First-principles data

Compound	Symmetry	Case	Functional	Remark	Result	experimental value
2H-SiC	-	uniaxial strain ε = +1% along [11-20]	PET-MAD-S 1.6 (machine-learned potential)	-	average lattice thermal conductivity at 300 K 426.4 W m-1 K-1; in-plane (⊥ c) lattice thermal conductivity at 300 K 447.6 W m-1 K-1; κL,c(300 K) 383.9 W m-1 K-1; average lattice thermal conductivity of the isotopically pure crystal at 300 K 467.1 W m-1 K-1	SiC (6H, P63mc): thermal conductivity = 4.9 W/(cm K) (293 K, doping 1e17 cm-3); unstrained SiC (4H, P63mc): thermal conductivity = 345 W/(m K) (single crystal, along c, 300 K, semi-insulating); unstrained SiC (6H, P63mc): thermal conductivity = 490 W/(m K) (single crystal, in the basal plane, 300 K, high purity)
Ag₂CS₃	P2₁/m, no. 11	-	DFT (LDA)	doubtful: it includes the strain energy of another functional's geometry	formation energy from the elements 0.12 eV/atom	-